DFT results

At the r2SCAN+rVV10 level, the reaction Se-Se + H2 → Se-H + H-Se of one molecule with one Se-Se bond in a-GeSe₂ (at one 2.41 Å bond picked for a low transition state, with the attacked Se bonded to 1 Ge and 1 Se, and the leaving Se to 1 Se and 1 Ge at an angle of 96° to the bond, in the product) (remark: a learned potential made the glass; other bonds change too) shows a r(Se_attacked···Se_leaving) of 3.86 Å, an internuclear distance r between the target selenium and the molecule's hydrogen atom that attacks it of 1.49 Å, an internuclear distance r between the attacking and transferred H atoms of the molecule of 3.19 Å and a r(leaving Se···transferred H) of 1.48 Å.